DFT results

## methylated a-SiO2 representing SiOCH, with surface densities of 2.8 nm⁻² for Si-CH3 and 1.4 nm⁻² for OH, (1-ethyl-1,4-cyclohexadiene)(ethylbenzene)ruthenium adsorbed on a full inhibitor layer of butylphosphonic acid (bound by BuPO3H2 + OH* → PC4H10O3* + H2O; 0.7 per nm²), 1.45 nm² periodic slab model
r2SCAN+rVV10 results
remark: not checked against measurements; one patch of a glass that a learned potential made; the slab may have a lower form
adsorption energy for molecular (undissociated) adsorption, negative if favourable: -0.88 eV

## bare Mo(110) surface, MoOCl4 adsorbed on a full inhibitor layer of (dimethylamino)trimethylsilane (bound by SiMe3(NMe2) → SiC5H14N* + ½ H2; 2.0 per nm²), 1.54 nm² periodic slab model
r2SCAN+rVV10 results
remark: not checked against measurements; the inhibitors move aside, over an unknown barrier
adsorption energy for molecular (undissociated) adsorption, negative if favourable: -3.45 eV